DFT results

Cs2MoNaF6 (space group Fm-3m, No. 225), -1.2% (111) biaxial strain
functional: PBEsol
largest atomic spin magnetic moment: 2.505 μ_B

EuCu3Si7 (space group R-3c)
functional: PBE+U
largest atomic spin magnetic moment: 6.680 μ_B

V5BO9 (space group Cmc2_1, No. 36)
functional: PBE+U
largest atomic spin magnetic moment: 1.940 μ_B

Rb2CrGe3O9 (space group R3, No. 146)
functional: PBE+U
largest atomic spin magnetic moment: 2.120 μ_B

Cd3MnTe4 (space group Pmm2, No. 25), +1.5% (001) biaxial strain
functional: B3LYP
largest atomic spin magnetic moment: 4.433 μ_B

Na2Cr3TaO8 (space group R-3m, No. 166)
functional: r2SCAN
largest atomic spin magnetic moment: 2.930 μ_B

dysprosium tantalate (DyTaO4) (space group P2/c, No. 13), -1% axial strain in the [010] direction
functional: r2SCANh
remark: not the ground state
largest atomic spin magnetic moment: 4.940 μ_B

Mn2BiCl (space group P4mm, No. 99)
functional: HSEsol
largest atomic spin magnetic moment: 4.100 μ_B

BaSrMn2O6 (space group P-6m2, No. 187)
functional: r2SCAN
remark: not the ground state
largest atomic spin magnetic moment: 2.834 μ_B

CsFeS2 (space group Immm, No. 71), +3% (001) biaxial strain
functional: r2SCAN
largest atomic spin magnetic moment: 3.366 μ_B

NiP2GeSe6 (space group C2, No. 5)
functional: r2SCAN+rVV10
largest atomic spin magnetic moment: 1.316 μ_B

VMoSTe3 (space group P3m1, No. 156)
functional: HSEsol
largest atomic spin magnetic moment: 1.410 μ_B

K2CoMnF7 (space group Imma, No. 74)
functional: r2SCAN
largest atomic spin magnetic moment: 4.400 μ_B

Sr2Ni3O5 (space group Immm, No. 71)
functional: r2SCAN
largest atomic spin magnetic moment: 1.550 μ_B

AgFeHf2F11 (space group C2/m, No. 12)
functional: PBE+U
largest atomic spin magnetic moment: 3.800 μ_B

LaNi6Sn6 (space group P6/mmm, No. 191)
functional: PBE
largest atomic spin magnetic moment: 0.000 μ_B